| crystal | system | functional | remark | IR band intensity per simulation cell (electric field along the surface normal) [km/mol] |
|---|---|---|---|---|
| α-cristobalite SiO2(101) with 4.9 single silanols per nm² | band of the symmetric C-H stretch of CH3 bonded to Si (3 modes per cell) at the reacting site before the step O-SiMe3* + MgCp2 → O-Mg(C5H5)* + Si(C5H5)Me3 (earlier: SiMe3(NMe2) binds at O-H and loses NMe2 as HNMe2), 1.6 nm² cell | rev-vdW-DF2 | not checked against measurements | 2.5 |